Computed values

Within r2SCAN meta-GGA, the (10-14) rhombohedral ordered Mg0.5Zn0.5TiO3 surface [R3] is found to have a γ_surf of 1.06 J/m^2. orthorhombic KSi2N3 [Cmc2_1] was studied in AFQMC on cohesion (with the RPA's size correction), where its auxiliary-field QMC cohesive energy E_coh equals 5.27 eV per atom and its proportion of the cohesion energy arising from correlation effects equals 40.6 %. Within r2SCAN+rVV10, Mg2Al2SiO5(OH)4 [P21] is found to have a shear modulus of elasticity of 42 GPa and an E-modulus of 107 GPa. tetragonal AgMg2GaTe4 [I-4] was studied in HSE06 hybrid DFT, where its calculated min. direct gap equals 1.97 eV. The (110) surface of In2BiAs [I-42d] was studied in r2SCAN meta-GGA, where its ionization energy equals 4.65 eV. trigonal Zn3MnS4 [P3m1] was studied in r2SCAN meta-GGA, where its density ρ equals 3.93 g/cm^3, its energy relative to competing phases equals 10 meV atom⁻¹ and its E_coh per atom equals 3.43 eV per atom. tetragonal SmHO [P4/nmm] (light: 405, lifetime: 1, gap: HSE06, bands: semilocal) was studied in a photovoltaic cell's simulation (drift-diffusion, with HSE06's gap and AMSET on r2SCAN's bands), where its power conversion efficiency under 405 nm laser illumination equals 0.00 %. Within DFT (PBEsol), the (10-12) surface of Zr5Sn3 [P63/mcm] is found to have a γ_surf of 1.67 J/m^2. Within r2SCAN meta-GGA, the (11-20) hexagonal LaCo4B surface [P6/mmm] is found to have a γ_surf of 1.78 J/m^2. Within r2SCAN meta-GGA, Ca4Al6O13 [I-43m] is found to have a magnetic moment of 0.00 μB per atom. Within r2SCAN meta-GGA, the (010) monoclinic Fe6Ga2Al surface [C2/m] is found to have a workfunction of 4.70 eV. rhombohedral NaCeSe2 [R-3m] was studied in r2SCAN+rVV10 (remark: the magnetic order is undecided), where its highest magnetic moment on any atom equals 1.01 μB, its saturation magnetisation μ_0M_s equals 0.11 T and its ferromagnetic stabilization energy relative to the lowest competing magnetic order equals 0.0 meV per magnetic atom. MgCdZn2S4 [I-42m] was studied in derived from G0W0@HSE06, where its G0W0 correction to the HSE06 band gap equals 0.70 eV. Within r2SCAN meta-GGA, the (001) surface of Ti2Ni [I4/mmm] (no spin) is found to have a γ_surf of 2.32 J/m^2. the (11-21) hexagonal CaNi3Zn2 surface [P6/mmm] (non-spin-polarized) was studied in r2SCAN meta-GGA, where its γ_surf equals 1.47 J/m^2. Within r2SCAN meta-GGA, orthorhombic MgBe2Se3 [Fdd2] is found to have an enthalpy of formation of -1.06 eV per atom.